First-principles data

We ran DFT-r2SCAN on YSc2Ni [Cmcm] and found that its volume dependence of the magnetic moment, ∂ln m/∂ln V is -0.13 and its incompressibility K is 58.8 GPa.

When Ni5VO10B2 [Pmc21, orthorhombic] is calculated with r2SCAN+U, the volume dependence of the magnetic moment, ∂ln m/∂ln V is 0.09 and the incompressibility K is 190 GPa.